compound	system	functional	remark	energy of the crystal that it was cut from relative to the bulk monoclinic (P21/c) phase [meV per cation]
slab model of the tetragonal Hf0.5Zr0.5O2 (112) surface (P42/nmc, free-standing, 10 cation layers)	orientation given in the axes of a 3.6 × 3.6 × 5.2 Å cell, Hf planes alternating with Zr planes, both faces clean	LDA on r2SCAN+rVV10 geometries	not checked against measurements	84.7
a free-standing (011) film of 8 cation layers cut from polar orthorhombic (Pca21) ZrO2	polar axis c, with 1 × (O added as a peroxide) on each face per 38 Å² cell, faces named by its polarization as cut	r2SCAN on r2SCAN+rVV10 geometries	not checked against measurements	50.0
vacuum-separated HfO2 (111) slab containing 2 cation planes and constructed from the non-centrosymmetric orthorhombic structure (space group Pca2_1)	c is the polar axis, no adsorbates, in-plane lattice allowed to relax, areas and surface polarity labels refer to the as-cut slab	r2SCAN+rVV10	not checked against measurements	44.8